We ran optB86b-vdW on orthorhombic AlCoTi (No. 63) and found that its mean density of states in a window of roughly ±0.2 eV centred on E_F is 0.722 states/eV per atom.

We ran r²SCAN on V_Ni^0 in tetragonal Al3AuNi4 (No. 123) (32-atom host supercell, chemical potentials taken from the elemental phases) and found that its energy of formation is 0.9 eV.

We ran HSE06 on the (010) surface plane of monoclinic Mg3SSe2 (No. 9) (12.4 Å thin film) and found that its average nearest-neighbour interatomic distance is 2.454 Å, its slab thickness d between the centres of the outermost atoms is 10.64 Å and its shortest interatomic distance d_min is 2.360 Å.

We ran HSE06 on V_N^0 (site 1 of 3) in monoclinic AlN6Sc3Y2 (No. 5) (48-atom simulation cell) and found that its theoretical largest gap near E_F is 0.955 eV and its theoretical HOMO-LUMO gap is 0.000 eV.

We ran r²SCAN on V_Cu^0 in tetragonal CuRh (No. 129) (32-atom simulation cell) and found that its mean radial shift ⟨Δr⟩ of the defect's first neighbours (negative if inward) is -0.025 Å and its maximum change in position of a host atom is 0.063 Å.

When Ir_Pb in orthorhombic O2Pb (No. 62) (1 of 8 replaced) is calculated with OFR2, the mean density of states in a window of roughly ±0.4 eV centred on E_F is 0.100 states/eV per atom.

We ran HSE06 on Ce_La (19-fold site) in monoclinic La2O9SiTi2 (No. 12) (1 of 4 replaced) and found that its theoretical largest gap near E_F is 2.688 eV, its theoretical HOMO-LUMO gap is 1.226 eV, its total spin magnetic moment of the cell is 1 Bohr magnetons and its largest on-site spin moment is 0.968 Bohr magnetons.

We ran r²SCAN on S_P (site 4 of 6) in β-OsP4 (No. 2) (1 of 36 replaced) and found that its unit cell dimension a is 4.740 Å, its lattice parameter b is 7.164 Å, its c is 7.608 Å, its average bond length at the dopant site (4 nearest neighbors) is 2.364 Å and its per-atom volume change ΔV/V_0 is 0.334 %.

When the (001) surface plane of orthorhombic Cs3FH2 (No. 71) (13.0 Å thin film) is calculated with HISS+SOC (remark: doubtful: it includes the strain energy of another functional's geometry), the specific surface energy is 0.2 J/m^2.

When V_In^0 in rhombohedral Ag12In6Sn (No. 148) (38-atom simulation cell) is calculated with HSE06, the mean density of states in a window of roughly ±0.4 eV centred on E_F is 0.300 states/eV per atom.

We ran TPSS on V_Ba^0 in rhombohedral Ba2BiCaO6 (No. 148) (30-atom simulation cell) and found that its mean density of states in a window of roughly ±0.4 eV centred on E_F is 0.952 states/eV per atom.

When a neutral Sn-on-Ge antisite in a sheet of Ge2SnF8 (33-atom cell) is calculated with HSE06 (remark: doubtful), the conduction band minimum below the vacuum level is 2.7 eV.